First-principles data

Calculations on Al2BiLaO6 (P4/nbm, No. 125) with PBEsol+D3(BJ) (remark: doubtful: it includes the strain energy of another functional's geometry) yield an energy relative to the I-42m order of 3.555 meV/atom.